Simulation summary

1. amorphous In-Zn oxide (In:Zn = 1:5), O atom (neighbours Zn at 1.86 Å (which has 3 O), Zn at 1.89 Å (3 O), Zn at 1.94 Å (5 O); 2.99 Å from the defect) at interstitial H (charge -1; as H on metal; nearest metals Zn at 1.6 Å, Zn at 1.9 Å, Zn at 2.4 Å, Zn at 2.4 Å and Zn at 2.9 Å): HSE06 on r2SCAN geometries (remark: such values missed their lab check; a learned potential made the glass; usually not the lowest form at this charge; the sign means little, as η is near 1) oxygen-17 quadrupolar coupling C_Q -3.42 MHz, electric-field-gradient (EFG) asymmetry η 0.97
2. InGaZnO4 in a low-density amorphous state at 5.24 g/cm³, O atom (bonded to 1 In and 2 Ga at 1.85 to 2.30 Å), defect-free quenched configuration #8: DFT-r2SCAN (remark: such values missed their lab check; a learned potential made the glass) oxygen-17 quadrupolar coupling C_Q 5.36 MHz, electric-field-gradient (EFG) asymmetry η 0.72
3. a-In–Ga–Zn–O with cation ratio In:Ga:Zn = 3:1:2, O atom (bonded to 1 In and 3 Zn; to 1 In and 4 Zn without the defect; 2.72 Å from the defect) at an O vacancy holding two H (charge 0; as two H on metals; the missing O was bonded to 2 In, 1 Ga and 1 Zn; nearest metals In at 2.1 Å, In at 2.1 Å, Ga at 2.3 Å, Zn at 2.8 Å and Ga at 3.3 Å): DFT-r2SCAN (remark: such values missed their lab check; a learned potential made the glass; includes a lasting rearrangement of the glass; the sign means little, as η is near 1) oxygen-17 quadrupolar coupling C_Q 2.35 MHz, electric-field-gradient (EFG) asymmetry η 0.98
4. amorphous In-Ga oxide (In:Ga = 1:5), O atom (bonded to 2 In and 2 Ga; 3.28 Å from the defect) at an O vacancy holding one H (charge +1; as H on metal; the missing O was bonded to 1 In and 3 Ga; nearest metals Ga at 2.0 Å, In at 2.3 Å, Ga at 2.4 Å, Ga at 2.9 Å and In at 3.6 Å): LAK on r2SCAN geometries (remark: such values missed their lab check; a learned potential made the glass) oxygen-17 quadrupolar coupling C_Q 3.54 MHz
5. amorphous Ga2O3, O atom (bonded to 3 Ga; 3.85 Å from the defect) at an O vacancy (charge 0; the missing O was bonded to 3 Ga; nearest metals Ga at 1.7 Å, Ga at 1.9 Å, Ga at 3.1 Å, Ga at 3.2 Å and Ga at 3.7 Å): HSE06 on r2SCAN geometries (remark: such values missed their lab check; a learned potential made the glass; includes a lasting rearrangement of the glass) oxygen-17 quadrupolar coupling C_Q 6.15 MHz
6. a-In–Ga–Zn–O with cation ratio In:Ga:Zn = 2:1:1, O atom (bonded to 2 In and 1 Ga; 3.77 Å from the defect) at interstitial H (charge -1; as a hydroxyl; nearest metals Ga at 2.4 Å, In at 2.5 Å, In at 2.6 Å, Zn at 2.7 Å and In at 3.0 Å): LAK on r2SCAN geometries (remark: such values missed their lab check; a learned potential made the glass; it may ionize in a larger cell; metals trap two of the electrons, and in HSE06 such forms are almost never as stable as charge +1) oxygen-17 quadrupolar coupling C_Q 3.69 MHz
7. a-In–Ga–Zn–O with cation ratio In:Ga:Zn = 3:2:1, O atom (bonded to 2 In, 1 Ga and 1 Zn at 1.86 to 2.44 Å), defect-free quenched configuration #2: HSE06 on r2SCAN geometries (remark: such values missed their lab check; a learned potential made the glass) oxygen-17 quadrupolar coupling C_Q -3.94 MHz
8. a-In–Ga–Zn–O with cation ratio In:Ga:Zn = 5:1:6, O atom (bonded to 4 Zn; 1.83 Å from the defect) at an O vacancy (charge +2; the missing O was bonded to 1 In and 3 Zn; nearest metals Zn at 1.8 Å, Zn at 2.4 Å, Zn at 2.5 Å, Zn at 2.9 Å and In at 3.2 Å): DFT-r2SCAN (remark: such values missed their lab check; a learned potential made the glass) oxygen-17 quadrupolar coupling C_Q -3.82 MHz, electric-field-gradient (EFG) asymmetry η 0.53
9. amorphous In-Ga-Zn oxide (In:Ga:Zn = 1:3:6), O atom (bonded to 2 Ga and 1 Zn; 2.92 Å from the defect) at an O vacancy (charge +2; the missing O was bonded to 1 Ga and 2 Zn; nearest metals Ga at 1.8 Å, Zn at 2.6 Å, Zn at 3.0 Å, Zn at 3.3 Å and Zn at 3.5 Å): HSE06 on r2SCAN geometries (remark: such values missed their lab check; a learned potential made the glass; includes a lasting rearrangement of the glass) oxygen-17 quadrupolar coupling C_Q 4.44 MHz
10. a-In–Ga–Zn–O with cation ratio In:Ga:Zn = 1:2:1, O atom (bonded to 2 In and 2 Zn; 2.94 Å from the defect) at interstitial H (charge +1; as a hydroxyl; nearest metals Zn at 2.4 Å, In at 2.6 Å, In at 2.6 Å, Ga at 2.9 Å and Ga at 3.0 Å): DFT-r2SCAN (remark: such values missed their lab check; a learned potential made the glass) oxygen-17 quadrupolar coupling C_Q 1.86 MHz, electric-field-gradient (EFG) asymmetry η 0.87
11. a-In–Ga–Zn–O with cation ratio In:Ga:Zn = 2:1:3, O atom (bonded to 3 Zn; 4.00 Å from the defect) at an O vacancy holding two H (charge +2; as one H on metal and a hydroxyl; the missing O was bonded to 1 In and 3 Zn; nearest metals Zn at 1.7 Å, Zn at 2.2 Å, Zn at 2.2 Å, In at 2.5 Å and Zn at 3.0 Å): DFT-r2SCAN (remark: such values missed their lab check; a learned potential made the glass) oxygen-17 quadrupolar coupling C_Q -2.03 MHz, electric-field-gradient (EFG) asymmetry η 0.72
12. a-In–Ga–Zn–O with cation ratio In:Ga:Zn = 2:1:2, O atom (bonded to 3 In; 3.70 Å from the defect) at interstitial H (charge -1; as a hydroxyl; nearest metals Zn at 2.6 Å, In at 2.7 Å, In at 2.7 Å, Zn at 2.9 Å and In at 2.9 Å): DFT-r2SCAN (remark: such values missed their lab check; a learned potential made the glass; it may ionize in a larger cell; metals trap two of the electrons, and in HSE06 such forms are almost never as stable as charge +1) oxygen-17 quadrupolar coupling C_Q 4.82 MHz, electric-field-gradient (EFG) asymmetry η 0.31
13. amorphous Ga-Zn-O with Ga:Zn = 2:1, O atom (bonded to 1 Ga and 2 Zn; 3.15 Å from the defect) at interstitial H (charge -1; as H on metal; nearest metals Zn at 1.6 Å, Zn at 1.7 Å, Zn at 2.4 Å, Zn at 2.8 Å and Ga at 3.5 Å): DFT-r2SCAN (remark: such values missed their lab check; a learned potential made the glass; usually not the lowest form at this charge; includes a lasting rearrangement of the glass) oxygen-17 quadrupolar coupling C_Q 5.69 MHz, electric-field-gradient (EFG) asymmetry η 0.12
14. a-In–Ga–Zn–O with cation ratio In:Ga:Zn = 1:1:2, O atom (bonded to 2 In and 1 Zn at 1.90 to 2.21 Å), defect-free quenched configuration #1: r2SCAN with semicore states (remark: such values missed their lab check; a learned potential made the glass) oxygen-17 quadrupolar coupling C_Q 4.21 MHz
15. non-crystalline In2O3, O atom (bonded to 4 In; to 3 In without the defect; 3.40 Å from the defect) at an O vacancy holding one H (charge -1; as H on metal; the missing O was bonded to 3 In; nearest metals In at 1.8 Å, In at 1.9 Å, In at 2.2 Å, In at 3.5 Å and In at 3.5 Å): DFT-r2SCAN (remark: such values missed their lab check; a learned potential made the glass; it may ionize in a larger cell; metals trap two of the electrons, and in HSE06 such forms are almost never as stable as charge +1) oxygen-17 quadrupolar coupling C_Q -2.76 MHz, electric-field-gradient (EFG) asymmetry η 0.85
16. a-In–Ga–Zn–O with cation ratio In:Ga:Zn = 1:1:4, O atom (bonded to 1 In and 3 Zn at 1.91 to 2.15 Å), defect-free quenched configuration #1: HSE06 on r2SCAN geometries (remark: such values missed their lab check; a learned potential made the glass) oxygen-17 quadrupolar coupling C_Q 2.90 MHz
17. a-In–Ga–Zn–O with cation ratio In:Ga:Zn = 3:1:1, O atom (bonded to 3 In and 1 Zn; 3.51 Å from the defect) at interstitial H (charge +1; as a hydroxyl; nearest metals In at 2.4 Å, In at 2.5 Å, In at 2.6 Å, Ga at 3.1 Å and In at 3.1 Å): HSE06 on r2SCAN geometries (remark: such values missed their lab check; a learned potential made the glass) oxygen-17 quadrupolar coupling C_Q 3.76 MHz
18. a-In–Ga–Zn–O with cation ratio In:Ga:Zn = 1:3:2, O atom (bonded to 1 In and 2 Ga; 2.53 Å from the defect) at interstitial H (charge +1; as a hydroxyl; nearest metals Zn at 2.4 Å, Ga at 2.4 Å, In at 2.7 Å, Zn at 3.1 Å and In at 3.1 Å): HSE06 on r2SCAN geometries (remark: such values missed their lab check; a learned potential made the glass) oxygen-17 quadrupolar coupling C_Q 4.77 MHz
19. amorphous In-Ga-Zn oxide (In:Ga:Zn = 2:2:1), O atom (bonded to 1 In, 1 Ga and 1 Zn at 1.83 to 2.13 Å), defect-free, quenched sample 8: r2SCAN with semicore states (remark: such values missed their lab check; a learned potential made the glass) oxygen-17 quadrupolar coupling C_Q 6.00 MHz
20. a-In–Ga–Zn–O with cation ratio In:Ga:Zn = 5:1:3, O atom (neighbours Ga at 1.80 Å (which has 3 O), Zn at 1.91 Å (4 O), Zn at 1.96 Å (4 O); 2.73 Å from the defect) at an O vacancy holding one H (charge -1; as H on metal; the missing O was bonded to 2 In, 1 Ga and 1 Zn; nearest metals Ga at 2.0 Å, In at 2.2 Å, In at 2.2 Å, Zn at 2.3 Å and In at 3.4 Å): LAK on r2SCAN geometries (remark: such values missed their lab check; a learned potential made the glass; it may ionize in a larger cell; metals trap two of the electrons, and in HSE06 such forms are almost never as stable as charge +1) oxygen-17 quadrupolar coupling C_Q 4.76 MHz, electric-field-gradient (EFG) asymmetry η 0.82
21. a-In–Ga–Zn–O with cation ratio In:Ga:Zn = 4:2:3, O atom (bonded to 1 In, 1 Ga and 1 Zn; 3.89 Å from the defect) at interstitial H (charge -1; as a hydroxyl; nearest metals Ga at 2.4 Å, Zn at 2.5 Å, Ga at 2.8 Å, Ga at 2.9 Å and In at 3.0 Å): HSE06 on r2SCAN geometries (remark: such values missed their lab check; a learned potential made the glass; it may ionize in a larger cell; metals trap two of the electrons, and in HSE06 such forms are almost never as stable as charge +1; includes a lasting rearrangement of the glass) oxygen-17 quadrupolar coupling C_Q 7.04 MHz
22. amorphous In-Ga-O with In:Ga = 1:1, O atom (bonded to 3 In and 1 Ga at 1.84 to 2.36 Å), defect-free quenched configuration #2: HSE06 on r2SCAN geometries (remark: such values missed their lab check; a learned potential made the glass) oxygen-17 quadrupolar coupling C_Q 2.78 MHz
23. amorphous Ga-Zn oxide (Ga:Zn = 1:2), O atom (bonded to 4 Zn; 2.78 Å from the defect) at an O vacancy holding one H (charge -1; as H on metal; the missing O was bonded to 1 Ga and 3 Zn; nearest metals Zn at 1.5 Å, Zn at 1.6 Å, Zn at 1.8 Å, Zn at 2.0 Å and Zn at 3.3 Å): LAK on r2SCAN geometries (remark: such values missed their lab check; a learned potential made the glass; metals trap two of the electrons, and in HSE06 such forms are almost never as stable as charge +1) oxygen-17 quadrupolar coupling C_Q 2.93 MHz
24. amorphous In-Zn oxide (In:Zn = 1:3), O atom (neighbours Zn at 1.97 Å (which has 4 O), Zn at 2.00 Å (4 O), In at 2.08 Å (5 O), In at 2.37 Å (5 O); 2.54 Å from the defect) at an O vacancy holding two H (charge 0; as two H on metals; the missing O was bonded to 3 In and 1 Zn; nearest metals In at 2.1 Å, Zn at 2.1 Å, In at 2.2 Å, In at 2.6 Å and Zn at 2.9 Å): DFT-r2SCAN (remark: such values missed their lab check; a learned potential made the glass) oxygen-17 quadrupolar coupling C_Q -3.39 MHz, electric-field-gradient (EFG) asymmetry η 0.64